First-principles data

DFT (r2SCAN) run on WReTe4, isolated sheet finished: work function Φ = 4.54 eV
DFT (PBEsol) run on MoReS4, isolated sheet, isotropic in-plane strain of -0.75% finished: work function Φ = 4.52 eV
hybrid DFT (HSE06) run on Mo2TiS3Se3, isolated sheet (remark: doubtful: this k-mesh is coarse for a metal) finished: work function Φ = 5.23 eV
AM05 run on MoTiSe4, sheet, on the lattice of HfTiSe4 finished: work function Φ = 5.18 eV
DFT (PBEsol) run on PdPtAsI, isolated sheet (remark: doubtful) finished: work function Φ = 4.83 eV
hybrid DFT (HSE06) run on PbSnSe2Te, isolated sheet (remark: doubtful) finished: work function Φ = 5.50 eV
DFT (PBE) run on CdSiSeTe2, isolated sheet, uniaxially strained in-plane by +0.5%, normal to a shortest lattice vector (remark: doubtful) finished: work function Φ = 4.67 eV
hybrid DFT (HSE06) run on HfWTe2Se2, isolated sheet (remark: doubtful: this k-mesh is coarse for a metal) finished: work function Φ = 4.99 eV
DFT (LDA) run on AgGaSSe, sheet (remark: doubtful) finished: work function Φ = 5.50 eV
DFT (r2SCAN) run on NbTe2, isolated sheet, keeping the MoTe2 lattice finished: work function Φ = 5.04 eV
hybrid DFT (HSE06) run on VTe2, sheet, +1% biaxial strain in its plane (remark: doubtful: this k-mesh is coarse for a metal) finished: work function Φ = 5.04 eV
DFT (PBEsol) run on NbMoSe3S, sheet (remark: doubtful) finished: work function Φ = 5.61 eV
DFT (PBEsol) run on HfSeTe, sheet, +0.75% biaxial strain in its plane finished: work function Φ = 4.80 eV
hybrid DFT (HSE06) run on Co2AsI, isolated sheet (remark: doubtful: this k-mesh is coarse for a metal) finished: work function Φ = 4.48 eV
revPBE run on TaTe2, sheet (remark: doubtful) finished: work function Φ = 4.35 eV
DFT (LDA) run on TaWTe4, sheet finished: work function Φ = 5.13 eV
DFT (PBEsol) run on YCl, isolated sheet finished: work function Φ = 4.73 eV
DFT (r2SCAN) run on La2TeI2, sheet finished: work function Φ = 3.72 eV
PW91 run on GeBi2Se2Te2, isolated sheet (remark: doubtful) finished: work function Φ = 4.56 eV
DFT (PBEsol) run on WMoTe4, sheet finished: work function Φ = 4.47 eV
DFT (PBEsol) run on Sn2S3Se, isolated sheet, keeping the W2S3Se lattice (remark: doubtful) finished: work function Φ = 5.25 eV
DFT (r2SCAN) run on TiMoTe4, sheet finished: work function Φ = 4.90 eV
hybrid DFT (HSE06) run on TiTe2, isolated sheet (remark: doubtful: this k-mesh is coarse for a metal) finished: work function Φ = 4.80 eV
DFT (PBE) run on ZrSnS2Se2, isolated sheet finished: work function Φ = 5.99 eV